Compound	System	Method	Result
germanium (100)-(2×1) whose dimers each carry one OH and one hydrogen, with all OH on one side of the row	recoil ejection of H from the surface, single trajectory, H bonded to 1 surface Ge atom and 0.66 Å lower than the highest atom, given 3.303 eV of kinetic energy along the outward normal, 1.28 nm² supercell, T = 0 K	r2SCAN molecular dynamics	normal component of the H kinetic energy after 2.27 fs 2.29 eV; normal component of the H kinetic energy after 5.27 fs 1.01 eV; normal component of the H kinetic energy after 9.77 fs 0.45 eV; normal component of the H kinetic energy after 16.11 fs 0.22 eV
monolayer of MoS2, then modified (added H: 1.4 per nm²)	recoil ejection of H from the surface, kick along the outward normal to the H atom, which has 1 H-S bond to the surface and is outermost, 1.40 nm² cell at 0 K, one trajectory after a recoil of 1.239 eV	r2SCAN molecular dynamics	normal component of the H kinetic energy after 3.93 fs 0.56 eV; normal component of the H kinetic energy after 10.21 fs 0.20 eV; normal component of the H kinetic energy after 20.59 fs 0.11 eV; normal component of the H kinetic energy after 31.17 fs 0.08 eV
(0001)-oriented 4H-SiC surface bearing one H per top Si atom	recoil ejection of H from the surface, 4.075 eV primary knock-on atom H in the topmost position, 1 H–Si bond to the slab, directed along the normal toward vacuum, 0.98 nm² cell, 0 K, one simulation	r2SCAN molecular dynamics	normal component of the H kinetic energy after 2.04 fs 2.89 eV; normal component of the H kinetic energy after 4.68 fs 1.39 eV; normal component of the H kinetic energy after 8.7 fs 0.60 eV; normal component of the H kinetic energy after 13.47 fs 0.33 eV